Fe2CoPt3 (P2/m) by GGA-PBEsol -> E_f -0.16 eV atom⁻¹
Zr4MoN4 (I4/m) by RPA@r2SCAN -> E_f -1.50 eV atom⁻¹
ZnSi5 (Cmmm) by r²SCAN -> E_f 0.65 eV atom⁻¹
Mg2Cd2SSe3 (P3m1) by LDA -> E_f -0.93 eV atom⁻¹
LaMnC2 (P4_1) by r²SCAN -> E_f -0.36 eV atom⁻¹
ordered Sn0.5Si0.5O2 (P312), P312 chemical order, 12% hetero-pairs by r²SCAN -> E_f -2.20 eV atom⁻¹
TiRuFe2 (P4/mmm) by GGA-PBEsol (remark: not the ground state) -> E_f -0.14 eV atom⁻¹
InIrLi2 (I4/mmm) by SG4 -> E_f -0.14 eV atom⁻¹
Y2NiCu (P2_1/m) by GGA-PBEsol -> E_f -0.34 eV atom⁻¹
SnTiPt2Se8 (P2/m) by r2SCAN+rVV10 -> E_f -0.61 eV atom⁻¹
MgFeSn2O6 (R3) by r²SCAN -> E_f -1.91 eV atom⁻¹
CrCo3 (I4/mmm) by SevenNet-0 (machine-learned potential) -> E_f -0.01 eV atom⁻¹
ScBiSb2S3Te3 (Pm) by PET-MAD-S 1.6+D3(BJ) (machine-learned potential) -> E_f -0.65 eV atom⁻¹
TlIn4I5 (R-3m) by r²SCAN -> E_f -0.67 eV atom⁻¹
Mg6Pd8BiAs (P2/m) by MS-B86bl (remark: doubtful: it includes the strain energy of another functional's geometry) -> E_f -0.63 eV atom⁻¹
HfZrTaTe6 (P3m1) by rev-vdW-DF2 -> E_f -0.65 eV atom⁻¹